Calculated properties

formula  case  functional  remark  result
N(CH3)2 loss from surface-bound Al(N(CH3)2), with both fragments remaining adsorbed, on Al/Ni-terminated NiAl(110)  -  RPBE//rev-vdW-DF2  the saddle has no imaginary mode on a rigid slab  activation barrier from the adsorbed reactant 1.66 eV
N2(ads) → 2 N(ads) on Mo(110) covered with 7.1 NH nm⁻²  lateral cell area: 1.12 nm²  rev-vdW-DF2  this method missed its lab check on clean surfaces' barriers; the layer has a lower arrangement that the search missed; the layer rearranges into a higher form than its reference, and a lower one may exist; the search may have missed a lower arrangement of the layer  activation barrier from the adsorbed reactant 0.66 eV; reverse activation barrier from the separately adsorbed products 2.85 eV; energy of the transition state less that on the clean surface, both relative to the gas 0.54 eV
the reaction (Cp)* → CHCHCHCHCH* on Ru(0001)  -  RPBE//rev-vdW-DF2  -  activation barrier from the adsorbed reactant 0.96 eV
surface reaction PF2* → PF* + F* on the Ni-terminated δ-Ni2Si(100) surface (axes b < a < c)  -  rev-vdW-DF2  this method missed its lab check  activation barrier from the adsorbed reactant 0.91 eV
SiBr4* → SiBr3* + Br* on C49 TiSi2(021) (Si-terminated, a < c < b setting)  -  RPBE//rev-vdW-DF2  the reactant is unbound in this method, so this means little  activation barrier from the adsorbed reactant 0.52 eV
Hf(NH2)Cl3* dissociation to Hf(NH)Cl3* + H* on the HfN(100) surface exposing both Hf and N  -  optB88-vdW//rev-vdW-DF2  the same calculation in rev-vdW-DF2 missed its lab check; the program warned about an electronic state  activation barrier from the adsorbed reactant 1.37 eV
BHCl* → BCl* + H* on Ir(111)  -  rev-vdW-DF2  this method missed its lab check; the saddle is mainly another motion than the bond's breaking  activation barrier from the adsorbed reactant 0.13 eV
*CH3C(CH)CH3 → *CH3C(C)CH3 + *H on Al3Ti(110) (Al-terminated)  -  r²SCAN+rVV10//rev-vdW-DF2  the same calculation in rev-vdW-DF2 missed its lab check  activation barrier from the adsorbed reactant 0.56 eV
the reaction Si3H8* → SiH3SiH2SiH2* + H* on Si-terminated CoSi2(111) precovered with 16.1 Si per nm²  1.12 nm² cell  r²SCAN+rVV10//rev-vdW-DF2  the same calculation in rev-vdW-DF2 missed its lab check on clean surfaces' barriers  activation barrier from the adsorbed reactant 0.50 eV; reverse activation barrier from the separately adsorbed products 1.66 eV; energy of the transition state relative to the gas-phase reactant 0.02 eV
decomposition of surface-bound SiICH3 to surface-bound CH3 and SiI on silicon-terminated tetragonal WSi2(112)  -  r²SCAN+rVV10//rev-vdW-DF2  the same calculation in rev-vdW-DF2 missed its lab check; the surface itself rearranges; a much lower path may exist  activation barrier from the adsorbed reactant 1.28 eV
reaction Rh(C2H4)2(Cp)* → Rh(cyclo[CCHCHCHCH])(C2H4)2* + H* on Rh(111) precovered with 10.2 O per nm²  lateral cell area: 1.57 nm²  r²SCAN+rVV10//rev-vdW-DF2  the same calculation in rev-vdW-DF2 missed its lab check on clean surfaces' barriers; includes a transfer of charge that depends on the cell, and is probably overstated; the slab's lower magnetic state isn't used  activation barrier from the adsorbed reactant 0.43 eV
the reaction CHC* → C2* + H* on Si-terminated NiSi2(111)  -  RPBE//rev-vdW-DF2  -  activation barrier from the adsorbed reactant 1.37 eV
the reaction BH2OCH(CH2N(CH3)2)(CH3)* → dmap* + BH2* on Cu(111)  dmap: 1-dimethylamino-2-propoxide  optB88-vdW//rev-vdW-DF2  the same calculation in rev-vdW-DF2 missed its lab check  activation barrier from the adsorbed reactant 1.13 eV; energy of the transition state relative to the gas-phase reactant 0.49 eV
the reaction Sc(MeCp)* → Sc(cyclo[C(CH2)CHCHCHCH])* + H* on Al/Sc-terminated Al3Sc(111)  -  rev-vdW-DF2  this method missed its lab check; the barrier may be too low, as DFT didn't follow the whole path  activation barrier from the adsorbed reactant 1.00 eV
reaction N2* → 2 N* on N-terminated ε-TaN(10-11)  -  RPBE//rev-vdW-DF2  -  activation barrier from the adsorbed reactant 1.03 eV; energy of the transition state relative to the gas-phase reactant 0.10 eV
reaction SiH3N(CH3)2* → SiH2N(CH3)2* + H* on Co/Si-terminated CoSi(100) precovered with 1.3 iPr-amd per nm²  1.56 nm² cell, iPr-amd: N,N'-diisopropylacetamidinate  rev-vdW-DF2  this method missed its lab check on clean surfaces' barriers; it may split as it lands  activation barrier from the adsorbed reactant 0.06 eV